K2BaMnFe2O6 (#122)
functional: r2SCAN+U
ΔHf: -2.00 eV per atom